{"formula": "molybdenum disilicide (MoSi2)", "sg": "I4/mmm", "case": "free-standing (110) nanofilm (thickness 1.81 nm), 8-atomic-layer film with current flowing along [1-10] at 300 K", "xc": "RPBE on rescaled r2SCAN geometries", "remark": "not checked against measurements", "ballistic Landauer conductance per unit width at μ − E_F = -0.2 eV [G₀/nm]": 4.98, "ballistic Landauer conductance per unit width at μ − E_F = -0.1 eV [G₀/nm]": 3.98, "ballistic Landauer conductance per unit width at μ − E_F = +0.1 eV [G₀/nm]": 8.94, "ballistic Landauer conductance per unit width at μ − E_F = +0.2 eV [G₀/nm]": 9.39}
{"formula": "parallel bilayer of MoSi2N4 sliding from AbBcBbA BcCaCcB to AbBcBbA CaAbAaC stacking", "case": "anion positions in capital letters, lowest atomic plane first", "xc": "rev-vdW-DF2", "remark": "not checked against measurements; sensitive to the choice of valence shells", "E_b [meV Å⁻²]": 22.80, "sliding energy barrier [meV per unit cell]": 11.37, "interlayer sliding barrier per unit area [meV Å⁻²]": 1.557, "max. interlayer shear stress [MPa]": 465}
{"formula": "monoclinic (P21/c) Hf0.5Zr0.5O2 with S on 6.25% of the anion sites", "case": "fully relaxed, single Hf16Zr16O60S4 SQS", "xc": "r²SCAN", "remark": "not checked against measurements", "average ion-clamped dielectric constant ε_∞": 5.18}
{"formula": "Al3Sc", "sg": "Pm-3m", "case": "Co on Al's site", "xc": "PBEsol + defect scattering theory", "remark": "not checked against measurements; may not be converged with the cell's size; it's magnetic in only some functionals", "residual resistivity per atomic percent in the dilute limit [μΩ cm per at.%]": 19.8}
{"formula": "OH-terminated α-cristobalite SiO2(101) with 4.9 single Si-OH groups per nm²", "case": "band of the O-H stretch of hydrogen-bonded OH bonded to Mo (one mode per cell) at the reacting site after the step O-MoCl4* + H2O → O-MoCl3(OH)* + HCl (earlier: MoCl5 binds at O-H and loses Cl as HCl), cell covering 1.6 square nanometres", "xc": "GGA-PBEsol", "remark": "the product may have lower forms", "average bond length for the stretching mode [Å]": 1.037}
{"formula": "beta-Ga2O3", "sg": "C2/m", "case": "interstitial Ga, charge +2, spin 1/2, about Cs symmetry, nucleus: O with 4 Ga at 1.90 to 2.17 Å, 2.93 Å from the atom with the most spin", "xc": "HSE", "remark": "this charge is never the stable one", "atomic p spin population ρ_p (PAW sphere) [electrons]": 0.047}
{"formula": "Rh2Si", "sg": "Pnma", "case": "(101) surface, outer planes as cut: Rh/Si/Rh/Rh at depths of 0.0/0.2/0.6/1.4 Å, axes: 5.5 × 3.9 × 7.4 Å", "xc": "rev-vdW-DF2", "remark": "not checked against measurements", "work function φ [eV]": 4.70}
{"formula": "silicon (Si)", "case": "(V_Si–Ge_Si) defect complex, charge +1, spin 1/2, about Cs symmetry, nucleus: Si with 3 Si at 2.34 to 2.37 Å and 1 Ge at 2.40 Å, 5.99 Å from the atom with the most spin", "xc": "r2SCAN on HSE06 geometries", "remark": "sensitive to the k-mesh", "atomic spin population (Voronoi partitioning) [electrons]": 0.031}
{"formula": "an adlayer of Al(CH3) on Mo(110)", "case": "1.12 nm² cell", "xc": "r2SCAN+rVV10//rev-vdW-DF2", "remark": "not checked against measurements", "adlayer formation energy per adsorbate at 0.9/nm², with bulk Al, gaseous CH4 and gaseous H2 as reference states [eV]": -0.65, "adlayer formation energy per adsorbate at 3.6/nm², with bulk Al, gaseous CH4 and gaseous H2 as reference states [eV]": -0.89, "adlayer formation energy per adsorbate at 7.1/nm², with bulk Al, gaseous CH4 and gaseous H2 as reference states [eV]": -0.93, "adlayer formation energy per adsorbate at 8.9/nm², with bulk Al, gaseous CH4 and gaseous H2 as reference states [eV]": -0.90, "adlayer formation energy per adsorbate at 9.8/nm², with bulk Al, gaseous CH4 and gaseous H2 as reference states [eV]": -0.77, "adlayer formation energy per adsorbate at 10.7/nm², with bulk Al, gaseous CH4 and gaseous H2 as reference states [eV]": -0.68}
{"formula": "amorphous In-Ga-Zn-O (In:Ga:Zn = 1:1:4)", "case": "Ga atom (bonded to 4 O; 3.29 Å from the defect) at an O vacancy holding one H (charge +1; as H on metal; the missing O was bonded to 1 Ga and 2 Zn; nearest metals Ga at 1.7 Å, Zn at 1.9 Å, Zn at 2.9 Å, Ga at 3.4 Å and Zn at 3.4 Å)", "xc": "r²SCAN", "remark": "not checked against measurements; a learned potential made the glass; without the cell's charged background, about 0.2 eV higher per unit of positive charge; with the core hole its sign may differ", "Ga 1s XPS binding energy shift (initial-state approximation) referenced to the mean of all Ga sites in the defect-free film [eV]": 0.02, "defect-induced initial-state shift in the Ga 1s binding energy of the same atom [eV]": 0.07}
{"formula": "an isolated pair of neutral Na and Ir atoms", "case": "lowest electronic state found, spin-unrestricted", "xc": "scalar-relativistic Hartree-Fock", "remark": "unlike r2SCAN's", "net number of unpaired electrons at 0.6 Å": 2, "net number of unpaired electrons at 0.9 Å": 2, "net number of unpaired electrons at 1.5 Å": 2}
{"formula": "gas-phase dissociative electron attachment e⁻ + AsHEt → AsEt⁻ + H", "xc": "B2GP-PLYP-D3(BJ)//ωB97X-D3(BJ)", "remark": "not checked against measurements", "reaction threshold energy from thermochemistry at 0 K [eV]": 2.09}
{"formula": "model structure 3 for the SiO2-on-Si(001) system", "case": "Si dangling bond (backed by three Si, a centre of the Pb family) with added Cl (charge 0; 0.2 Å into the Si from the interface; nearest its centre are Si at 1.0 Å, Cl at 1.0 Å and Si at 2.7 Å) in a stack", "xc": "PBEsol on HSE06 geometries", "remark": "atoms' shifts narrowly missed their lab check; one small model of the interface", "defect-induced initial-state Si 2p core-level shift for one atom 4.7 Å from the defect center [eV]": 0.03}
{"formula": "a-Al2O3 on a-InGaZnO4", "case": "O atom (bonded to 3 Al at 1.80 to 1.91 Å; 1.9 Å from the defect's centre; 5.2 Å into the amorphous Al2O3 from the interface) at an O vacancy with added 2 F (charge 0; 5.6 Å into the amorphous Al2O3 from the interface) in a stack", "xc": "HSE06 ΔSCF", "remark": "atoms' shifts narrowly missed their lab check; one small model of the interface", "change in the same atom's O 1s binding energy on introducing the defect [eV]": 0.59}
{"formula": "polar orthorhombic (Pca21) HfO2 with N on 1.56% of the anion sites and F on 1.56% of the anion sites", "case": "fully relaxed Hf32O62NF supercell, single-domain, x_1 along the long axis and x_3 along P, with P referenced to fluorite", "xc": "r2SCAN+rVV10", "remark": "not checked against measurements", "second-order elastic constant C11 [GPa]": 413, "second-order elastic constant C22 [GPa]": 418, "second-order elastic constant C33 [GPa]": 412, "second-order elastic constant C23 [GPa]": 136, "second-order elastic constant C13 [GPa]": 120, "second-order elastic constant C12 [GPa]": 158}
{"formula": "interstitial O near the interface of amorphous HfO2 on amorphous InGaZn4O7", "case": "3.1 Å into the amorphous InGaZn4O7 from interface 1, bonded to 1 Ga + 1 In + 2 Zn at charge 0, bonded to 1 Ga + 1 In + 2 Zn at charge -2", "xc": "HSE", "remark": "one site in one model", "total spin moment in charge state 0 [μ_B]": 0.00, "nearest-neighbor distance of the O atom, to Ga, charge state 0 [Å]": 1.909, "Q(O) from IAO analysis, charge state 0 [e]": -1.04}
{"formula": "layered hexagonal (held flat) ZnO with Na on 16.7% of the cation sites and Al on 16.7% of the cation sites", "case": "stress-free, one quasi-random Zn32Na8Al8O48 cell", "xc": "r2SCAN+rVV10", "remark": "not checked against measurements", "lattice constant a [Å]": 3.456, "c-axis lattice constant [Å]": 4.328}
{"formula": "gaseous Nb(NtBu)F", "case": "name: (tert-butylimido)fluoroniobium", "xc": "ωB97M-V without VV10//ωB97X-D3(BJ)", "remark": "not checked against measurements", "isotropic static electronic polarizability [Å^3]": 18.3}
{"formula": "the gas-phase reaction Zr(tBu)(OMe)3 → Zr(OMe)3 + tBu", "xc": "a collision-limit estimate on r2SCAN-D4//PBE0-D3(BJ)", "remark": "not checked against measurements", "upper-limit estimate of log10(k_∞ / s⁻¹) at T = 200 °C": -4.1, "upper-limit estimate of log10(k_∞ / s⁻¹) at T = 300 °C": 0.2, "upper-limit estimate of log10(k_∞ / s⁻¹) at T = 400 °C": 3.3}
{"formula": "gas-phase reaction Mo(OMe)5 → MoH(OMe)4 + HCHO", "xc": "transition-state theory on ωB97M(2)//PBE0-D3(BJ)", "remark": "not checked against measurements; the saddle lies below the separated products", "log10 of the high-pressure-limit rate constant in s⁻¹ at 200 °C": -8.1, "log10 of the high-pressure-limit rate constant in s⁻¹ at 300 °C": -4.3, "log10 of the high-pressure-limit rate constant in s⁻¹ at 400 °C": -1.7}
{"formula": "Au1 Bi1 Ca1", "sg": "F-43m", "case": "r2SCAN lattice parameters and atomic positions", "xc": "r2SCAN + Boltzmann transport with a constant mean free path", "remark": "this method missed its lab check; without dispersion, so weakly bound layers or chains may lie too far apart", "ordinary R_H at 295 K (low-field limit, negative if electron-like) [×10⁻¹⁰ m³/C]": -69.6}
{"formula": "polar orthorhombic (Pca21) Hf0.5Zr0.5O2 with Ce on 6.25% of the cation sites", "case": "(001) film at 0% biaxial strain, one quasi-random Hf15Zr15Ce2O64 cell, uniform polarization reversal through the tetragonal structure", "xc": "HSE06 on r2SCAN+rVV10 geometries", "computed E_g (at the transition state) [eV]": 4.20}
{"formula": "near-interface O vacancy in HfO2/SiO2/strained Si0.75Ge0.25(001) (in-plane lattice constant of Si)", "case": "2.2 Å into the amorphous SiO2 from interface 1, the upper (001) face of Si0.75Ge0.25 against SiO2, at a site bonded to 2 Si, Fermi level at the VBM of Si0.75Ge0.25, against O2 molecules", "xc": "HSE", "remark": "one site in one model; not checked against measurements", "E_f (q = 0) [eV]": 5.47}
{"formula": "vitreous Si2N2O", "case": "reaction Si-N + NH3 → Si-NH2 + H-N of one molecule with one Si-N bond, one reaction site chosen for its low-lying saddle point, scissile bond 1.76 Å, target Si with a first shell of 2 O and 2 N, leaving N shared by 3 Si at 116° and 130° to the scissile bond", "xc": "r2SCAN on r2SCAN+rVV10 geometries", "remark": "the same calculation in r2SCAN+rVV10 missed its lab check on reaction energies; a learned potential made the glass", "product-state energy with the free molecule plus empty glass as the zero of energy (negative = more stable) [eV]": -0.47}
{"formula": "Ge-alloyed anatase TiO2 with 3 Ge on the Ti sublattice per 8 formula units", "case": "single stress-free SQS cell, P2, axes as in undistorted anatase, a ≤ b", "xc": "r2SCAN+rVV10", "remark": "not checked against measurements; includes local shifts around the defects", "mean Ti polar displacement along the a axis [Å]": 0.003, "average polar displacement of Ti along b [Å]": 0.003, "mean Ti polar displacement along the c axis [Å]": 0.000, "P_ion (formal charges) [μC/cm2]": 0.2}
{"formula": "melt-quenched amorphous InGaZnO4 (quench rate 3 K/ps)", "case": "In atom (bonded to 6 O at 2.11 to 2.47 Å), sample 3, generated by quenching, no defect introduced", "xc": "HSE06 on r2SCAN geometries", "remark": "such values missed their lab check, which had only other elements; a learned potential made the glass", "C_Q (e²qQ/h) of ¹¹⁵In [MHz]": -130}
{"formula": "O vacancy with 2 added H atoms near the amorphous SiO2/amorphous InGaZnO4 interface", "case": "6.4 Å from interface 1 on the amorphous InGaZnO4 side", "xc": "r²SCAN", "remark": "one site in one model; a nearby site is lower; a lower state of another sort isn't counted; a lower structure may be missing; the passivant doesn't stay bonded at the defect; includes a wider rearrangement of the stack; an unsure charge correction; its depth differs with its charge; not checked against measurements", "passivation reaction energy referenced to H2 molecules, with the Fermi level at mid-gap of amorphous InGaZnO4 (negative = exothermic) [eV]": -3.23}
{"formula": "water-induced W–O bond scission in aqueous WO2(OH)-OWO2OH (a molecular model of WO3)", "case": "neat H₂O, hydrolytic route, 3 added explicit H₂O", "xc": "ωB97M-V/SMD//B3LYP-D4", "remark": "this method missed its lab check; the metal has fewer neighbors than in many solids, so may react far more easily than its film; the metal may hold too few waters; ωB97M-V's barriers on metals are below measured ones; forms with a further bridge, which can be much lower, were left out", "ΔG‡ component at 25 °C from the electronic energy in vacuum [kJ mol⁻¹]": 8.5, "solvation contribution to the Gibbs free energy of activation (implicit solvent, 25 °C) [kJ mol⁻¹]": 47.3, "ZPE contribution to ΔG‡ at 25 °C [kJ mol⁻¹]": -5.9, "thermal enthalpy term ΔH‡_therm of the Gibbs energy of activation at 25 °C [kJ mol⁻¹]": -3.9, "activation entropy term −TΔS‡ at 25 °C [kJ mol⁻¹]": 6.1}
{"formula": "the reaction Al(CH3CH(CH2)CH3)3I* → Al(CH3CH(CH2)CH3)3* + I* on Al-terminated Al3Ta(110)", "xc": "harmonic transition-state theory on r2SCAN+rVV10//rev-vdW-DF2", "remark": "the same calculation in rev-vdW-DF2 missed its lab check on barriers; only an estimate, as no saddle converged", "log10(k_1/s⁻¹), forward step, T = 200 °C": 8.2, "log10(k_1/s⁻¹), forward step, T = 300 °C": 9.0, "log10(k_1/s⁻¹), forward step, T = 400 °C": 9.6, "common logarithm of the rate constant of the back reaction in s⁻¹ per site, at 300 °C and unit coverages": 8.4}
{"formula": "amorphous In-Ga-Zn-O (In:Ga:Zn = 1:3:2)", "case": "O atom (bonded to 2 Ga and 1 Zn; 2.56 Å from the defect) at an O vacancy holding two H (charge +2; as one H on metal and a hydroxyl; the missing O was bonded to 2 In, 1 Ga and 1 Zn; nearest metals Ga at 1.7 Å, In at 2.2 Å, Zn at 2.6 Å, In at 2.7 Å and Ga at 3.7 Å)", "xc": "r²SCAN", "remark": "not checked against measurements; a learned potential made the glass; without the cell's charged background, about 0.2 eV higher per unit of positive charge; with the core hole its sign may differ", "O 1s XPS binding energy shift (initial-state approximation) referenced to the mean of all O sites in the defect-free film [eV]": -0.15, "defect-induced initial-state shift in the O 1s binding energy of the same atom [eV]": 0.23}
{"formula": "orthorhombic antipolar ZrO2 (space group No. 61, Pbca) containing aluminum on 6.25% of its cation sites and charge-balancing oxygen vacancies on 1.56% of its O sites", "case": "-3% biaxial strain relative to the polar phase's (111) plane, lowest-energy orientation for this phase, one Zr30Al2O63 SQS cell", "xc": "HSE06 on r2SCAN+rVV10 geometries", "remark": "not checked against measurements", "computed E_g (counting any defect levels) [eV]": 5.34}
{"formula": "gaseous Sn(C7H11N2)2 (C7H11N2 has SMILES CN(C)Cc1ccc[n-]1)", "case": "from the crystal with space group P21/c, 4 formula units per primitive cell", "xc": "rev-vdW-DF2", "dipole moment [D]": 2.52, "average Sn-N bond distance [Å]": 2.388}